Q: What does r2SCAN shifted to the HSE06 gap give for RbNa2TaO4 (space group I-42m)?
A: The refractive index at 589 nm (across c) is 1.69 and the refractive index at 589 nm (along c) is 1.70.

Task: estimate the r2SCAN shifted to the HSE06 gap result for the calcium bismuth scandium oxide CaBiSc2O6 (space group R3, rhombohedral).
Answer: refractive index at 589 nm (across c) 2.61 and refractive index at 589 nm (along c) 2.23

Q: What does r2SCAN+rVV10 shifted to the HSE06 gap give for IrK2Br4F2 (space group C2/m, monoclinic)?
A: The refractive index at 589 nm (at 9° from c) is 1.87, the refractive index at 589 nm (along b) is 2.01 and the refractive index at 589 nm (nearly perpendicular to the bc plane) is 4.23.

Task: estimate the r2SCAN+rVV10 shifted to the HSE06 gap result for NH4AgWS4 (space group I-4, tetragonal).
Answer: refractive index at 589 nm (across c) 2.66 and refractive index at 589 nm (along c) 2.73

Q: What does r2SCAN shifted to the HSE06 gap give for HfNa2GeSe4 (space group P2/m, monoclinic)?
A: The refractive index at 589 nm (perpendicular to the ab plane) is 2.78, the refractive index at 589 nm (along b) is 4.13 and the refractive index at 589 nm (along a) is 4.48.

Task: estimate the r2SCAN+rVV10 shifted to the HSE06 gap result for the cesium terbium selenide CsTbSe4 (space group P4/nbm, tetragonal).
Answer: refractive index at 589 nm (across c) 3.05 and refractive index at 589 nm (along c) 2.37

Task: estimate the r2SCAN shifted to the HSE06 gap result for the sodium strontium phosphide Na4Sr3P4 (space group Immm, orthorhombic).
Answer: refractive index at 589 nm (along a) 2.87, refractive index at 589 nm (along b) 3.06 and refractive index at 589 nm (along c) 2.90

Q: What does r2SCAN shifted to the HSE06 gap give for ScNbNi2Sn2 intermetallic (space group R3m, rhombohedral)?
A: The refractive index at 589 nm (across c) is 5.28 and the refractive index at 589 nm (along c) is 4.70.